Within HISS+SOC, the Ba2MgAsSb(100) surface (Cmc21) (4.7 Å film) is found to have an electron affinity of 1.33 eV.

the InScO3(11-20) surface (P63/mmc) (6.9 Å film) was studied in PBEsol, where its electron affinity equals 3.28 eV.

the TbSeO3Cl(010) surface (Pnma) (7.0 Å film) was studied in HSE06, where its electron affinity equals 2.30 eV.

Within r2SCAN, a (110)-oriented film of SrCaSn (about 11 Å thick) is found to have an electron affinity of 2.60 eV.